phonons alone in r2SCAN, at 300 K predicts that trigonal PtRhCa6 [P-31c] has an electron λ_mfp (300 K, r2SCAN) of 13.3 nm.
phonons alone in r2SCAN, at 300 K gives BaAuZn2Ge [I4mm] an electron λ_mfp (300 K, r2SCAN) of 8.0 nm.
phonons alone in r2SCAN, at 300 K predicts that Sc4Se3S [Cmmm] has an electron λ_mfp (300 K, r2SCAN) of 3.2 nm.
phonons alone in r2SCAN, at 300 K predicts that Zr8Sn4CN3 [P-3m1] has an electron λ_mfp (300 K, r2SCAN) of 7.0 nm.